DFT results

ordered Zr0.5Hf0.5O2 [No. 115], +1.2% [110] uniaxial strain
functional: PBE
remark: without LO-TO splitting
highest zone-center phonon: 631 cm⁻¹

TiHfS2Se2 [P2/m]
functional: PBE+D3(BJ)
mean distance from the Hf site to its 6 nearest neighbours: 2.599 Å

Nb3AsP2 [No. 8], 42% unlike-species pairs, Cm ordering
functional: PBEsol
density: 7.158 g/cm³
mean distance to the nearest neighbour: 2.528 Å
lattice constant a: 11.88 Å
lattice constant b: 3.372 Å
lattice constant c: 10.03 Å
β of the conventional cell: 106.3 °

ordered Sn0.5Ge0.5Te [No. 99]
functional: rSCAN
calculated band gap: 0.0 eV

InTe [Fm-3m], at 1.5 GPa
functional: PBE+D3
density of states within about 0.2 eV of the Fermi level: 0.458 states/eV per atom

ordered W0.5Mo0.5S1.75Se0.25 [No. 8], -2.4% (100) biaxial strain
functional: PBE+D3(BJ)
volume: 17 Å³ per atom

LiTaO3 [No. 167]
functional: PBE
hole mass (harmonic mean over directions): 1.777 m_e

ordered Mg0.5Zn0.5O [No. 141]
functional: PBEsol
formation energy: -2.1 eV per atom

LaH2F [No. 123]
functional: revTPSS
electron effective mass: 0.95 electron masses

Ca2Mn2CuO5 [Cmmm]
functional: PBE+U
lattice constant a: 4.046 Å
lattice constant b: 19.96 Å
lattice constant c: 3.221 Å

NbO2 [No. 141], P = 6 GPa
functional: PBE
calculated band gap: 0.0 eV
expt.: NbO2 (I41/a) at ambient pressure: band gap 0.88 eV

ordered Cd0.5Zn0.5O [No. 160], sheared by +2.25% between the [11-20] and [0001] axes
functional: PBEsol
energy relative to the unstrained cell: 0.378 meV/atom
shear stress: 0.386 GPa

B3 AlP, sheared by +1.5% between the [110] and [001] axes
functional: PBEsol
mean distance to the nearest neighbour: 2.365 Å
shortest distance from P to its first shell of neighbours: 2.365 Å
longest distance from P to its first shell of neighbours: 2.378 Å

CdSnO2 [No. 99]
functional: LDA
remark: doubtful: it includes the strain energy of another functional's geometry
formation energy: -1.2 eV per atom

HfPt2SSe5, free-standing 2D crystal, -2% uniaxial strain along the shortest lattice vector
functional: PBE
energy relative to the unstrained cell: 3.779 meV/atom
uniaxial stress, positive in tension: -1.489 N/m

ordered Sn1.5Ge0.5SiN4 [No. 44], sheared by +3.38% between the [001] and [010] axes
functional: LDA
electron effective mass: 0.19 electron masses